DFT results

HfAl in P4/mmm, Nb-for-Hf substitution, 25% Nb substitution by LAK -> density of electronic states g(E) within roughly 0.4 eV on either side of the Fermi level 0.551 states/eV per atom